HSE06 gives Ir on a lattice site in diamond-cubic Ge (lowest-energy structure taken separately for each charge) an isotropic principal value of the elastic dipole (positive if it expands the crystal) (charge +1, Fermi level at the valence band top) of -1.5 eV. r²SCAN predicts that Pb replacing Zn in zinc-blende ZnSe in F-43m, No. 216 (lowest-energy structure taken separately for each charge) (remark: not checked against measurements) has an isotropic principal value of the elastic dipole (positive if it expands the crystal) (charge +1, Fermi level at the valence band top) of 10.3 eV. HSE06 gives Ag replacing Si in 3C-SiC in F-43m, No. 216 (lowest-energy structure taken separately for each charge) (remark: not checked against measurements) an isotropic principal value of the elastic dipole (positive if it expands the crystal) (charge 0) of 12.5 eV. DD-r2SCAN gives Sn replacing Cd in zinc-blende CdTe (lowest-energy structure taken separately for each charge) (remark: not checked against measurements) an isotropic principal value of the elastic dipole (positive if it expands the crystal) (charge +2, Fermi level at the valence band top) of 4.4 eV.